Computed values

## SrMgPt2Si2 (space group P-3m1)
WC results
average DOS within approximately ±0.2 eV of the Fermi level: 0.375 states/eV per atom

## Ta8Hg (space group I4/mmm), under uniaxial strain of +0.8% in the [110] direction
r²SCAN results
average DOS within approximately ±0.2 eV of the Fermi level: 0.763 states/eV per atom
strain energy: 0.754 meV per atom
tension-positive uniaxial stress: 1.602 GPa

## SnPdTe3Se (space group P3m1), +1.5% equibiaxial strain in (0001)
PBEsol results
average DOS within approximately ±0.2 eV of the Fermi level: 0.457 states/eV per atom
strain energy: 2.858 meV per atom
average in-plane stress (σxx + σyy)/2 (tensile > 0): 1.170 GPa

## Li7Al (space group P-1)
MS-B86bl results
average DOS within approximately ±0.2 eV of the Fermi level: 0.363 states/eV per atom

## MnCo7 (space group Im-3m)
PBEsol results
average DOS within approximately ±0.2 eV of the Fermi level: 1.335 states/eV per atom
spin polarization around the Fermi energy: -73.09 %
shear modulus (VRH average): 69.55 GPa
Young's modulus E in the Hill approximation: 188.7 GPa
C11: 248.1 GPa
C12: 205.3 GPa

## InGa2Se4 (space group P-42m)
LDA results
remark: doubtful: it relaxed to a cell whose proportions differ from the given one's by over 8%
average DOS within approximately ±0.2 eV of the Fermi level: 0.362 states/eV per atom

## CoAgPtNiAl4 (space group Pmmm)
HSE12s results
remark: doubtful: it relaxed to a cell whose proportions differ from the given one's by over 8%
average DOS within approximately ±0.2 eV of the Fermi level: 0.182 states/eV per atom
spin polarization around the Fermi energy: -3.14 %
largest local spin magnetic moment μ_spin: 1.809 μB

## SrScNi2Ga2 (space group P-3m1), same cell size and shape as SrScPt2Ga2
WC results
remark: doubtful: a control may not isolate what it is meant to, or may not be quite as described
average DOS within approximately ±0.2 eV of the Fermi level: 0.671 states/eV per atom

## BaZnAlGa2 (space group Imm2)
r²SCAN results
average DOS within approximately ±0.2 eV of the Fermi level: 0.338 states/eV per atom
shear modulus (VRH average): 37.02 GPa
Young's modulus E in the Hill approximation: 90.53 GPa
VRH Poisson's ratio: 0.223
longitudinal wave speed cL in a polycrystal: 4.328 km/s
polycrystalline transverse sound velocity: 2.586 km/s

## Zr3CdC (space group Cmcm)
r²SCAN results
average DOS within approximately ±0.2 eV of the Fermi level: 0.658 states/eV per atom

## TaCu2 (space group Immm)
PBEsol results
remark: doubtful
average DOS within approximately ±0.2 eV of the Fermi level: 0.368 states/eV per atom

## MnPt7 (space group Cmmm), -1.5% equibiaxial strain in (001)
PBEsol results
average DOS within approximately ±0.2 eV of the Fermi level: 1.217 states/eV per atom
spin polarization around the Fermi energy: 21.46 %
largest local spin magnetic moment μ_spin: 3.583 μB
strain energy: 6.319 meV per atom
average in-plane stress (σxx + σyy)/2 (tensile > 0): -4.763 GPa

## anti-CdCl2-type diyttrium carbide, +0.75% equibiaxial strain in (10-10)
SCAN results
average DOS within approximately ±0.2 eV of the Fermi level: 0.778 states/eV per atom
avg. Fermi velocity vF: 2.256 10⁵ m/s

## WAl5 (space group R32), -1% equibiaxial strain in (10-10)
r2SCAN+SOC results
average DOS within approximately ±0.2 eV of the Fermi level: 0.245 states/eV per atom
strain energy: 2.969 meV per atom
average in-plane stress (σxx + σyy)/2 (tensile > 0): -3.170 GPa

## Fe6GaAl (space group P4/mmm)
AM05 results
average DOS within approximately ±0.2 eV of the Fermi level: 0.559 states/eV per atom
spin polarization around the Fermi energy: -17.93 %
largest local spin magnetic moment μ_spin: 2.297 μB

## Ti6PtAl2 (space group P-62m), on the lattice of Hf6PtAl2
PBEsol results
average DOS within approximately ±0.2 eV of the Fermi level: 1.276 states/eV per atom

## HfMoN2 (space group P4/mmm), same cell size and shape as TiMoN2
MGGAC results
average DOS within approximately ±0.2 eV of the Fermi level: 0.523 states/eV per atom
avg. Fermi velocity vF: 5.506 10⁵ m/s

## Pb2HfNbO6 (space group P4/mmm)
PBEsol results
remark: doubtful
average DOS within approximately ±0.2 eV of the Fermi level: 0.398 states/eV per atom

## CaNi3Si2 (space group P6/mmm), +2% equibiaxial strain in (10-10)
OFR2 results
average DOS within approximately ±0.2 eV of the Fermi level: 0.630 states/eV per atom

## Ba2AgAl (space group R3m)
HSE06 results
average DOS within approximately ±0.2 eV of the Fermi level: 0.556 states/eV per atom
avg. Fermi velocity vF: 3.475 10⁵ m/s

## MoAu8 (space group I4/mmm)
r²SCAN results
average DOS within approximately ±0.2 eV of the Fermi level: 0.626 states/eV per atom

## Hf2CoCu3Al2 (space group P3m1)
BLYP results
average DOS within approximately ±0.2 eV of the Fermi level: 0.548 states/eV per atom

## ordered MgIn0.75Ga0.25 (space group P4/mmm)
PBEsol+D3(BJ) results
average DOS within approximately ±0.2 eV of the Fermi level: 0.345 states/eV per atom

## InGa3BAs5 (space group R3m)
rVV10 results
average DOS within approximately ±0.2 eV of the Fermi level: 0.035 states/eV per atom

## Ti2ZnGa (space group P4/mmm)
WC results
average DOS within approximately ±0.2 eV of the Fermi level: 0.928 states/eV per atom
avg. Fermi velocity vF: 2.511 10⁵ m/s

## CdSnGePAs (space group P1)
r2SCAN+rVV10 results
average DOS within approximately ±0.2 eV of the Fermi level: 0.049 states/eV per atom

## RhSn2 (space group I4/mcm), +2% biaxial strain in the (110) plane, other dimensions held
optB86b-vdW results
average DOS within approximately ±0.2 eV of the Fermi level: 0.433 states/eV per atom

## IrSnTe4 (space group P2/m)
rVV10 results
average DOS within approximately ±0.2 eV of the Fermi level: 0.425 states/eV per atom
shear modulus (VRH average): 24.61 GPa
Young's modulus E in the Hill approximation: 63.30 GPa
VRH Poisson's ratio: 0.286
longitudinal wave speed cL in a polycrystal: 3.232 km/s
polycrystalline transverse sound velocity: 1.769 km/s

## SbSe2 (space group P-3m1)
r2SCAN+D3(BJ) results
average DOS within approximately ±0.2 eV of the Fermi level: 0.532 states/eV per atom
avg. Fermi velocity vF: 4.749 10⁵ m/s
energy relative to the C2/m phase: 56.06 meV per atom

## BaRu2SiP (space group I4mm)
r2SCAN+SOC results
average DOS within approximately ±0.2 eV of the Fermi level: 0.407 states/eV per atom

## RuPb2 (space group P4/mmm)
HSE06 results
average DOS within approximately ±0.2 eV of the Fermi level: 0.359 states/eV per atom
avg. Fermi velocity vF: 6.320 10⁵ m/s

## CsReCl6 (space group R-3m), at 3 GPa
PBEsol results
average DOS within approximately ±0.2 eV of the Fermi level: 0.504 states/eV per atom
spin polarization around the Fermi energy: 93.72 %
largest local spin magnetic moment μ_spin: 1.073 μB